DFT results

When Co5Cr (space group No. 12) is calculated with MEAM (force field) (remark: without LO-TO splitting), the highest Γ-point phonon frequency is 248 cm^-1.

When Sn6Cu2Au3Co (space group No. 12) is calculated with PET-OMat-S (machine-learned potential) (remark: without LO-TO splitting), the highest Γ-point phonon frequency is 229 cm^-1.